Computed values

[HISS] trigonal BaLaZn2Si2 (P-3m1): density of states within about 0.4 eV of the Fermi level = 0.414 states/eV per atom
[r2SCAN] A15 Mo3Ge (Pm-3n), tin incorporated on the molybdenum sublattice (Sn_{Mo}), 1 out of 24: density of states within about 0.4 eV of the Fermi level = 0.514 states/eV per atom
[r2SCAN] rhombohedral Nb2Fe3Co (R-3m), gallium incorporated on the cobalt sublattice (Ga_{Co}), 1 out of 4: density of states within about 0.4 eV of the Fermi level = 1.009 states/eV per atom, spin polarisation near the Fermi level = 20.46 %, net spin moment of the cell = 33.32 μB, largest spin moment on one atom = 2.564 μB
[PBEsol] monoclinic LaPtSi2 (C2/c), gallium incorporated on the silicon sublattice (Ga_{Si}) (3-fold site), 1 out of 16: density of states within about 0.4 eV of the Fermi level = 0.382 states/eV per atom